DFT results

r2SCAN predicts that a neutral missing oxygen atom in Cu3Ta2O8 (space group P-1) (O-rich regime) has a formation energy of 3.1 eV.

r²SCAN+rVV10 gives a neutral Cu vacancy in PdCu2Be6 (space group I4/mmm) (Cu-rich) a formation energy of 1.5 eV.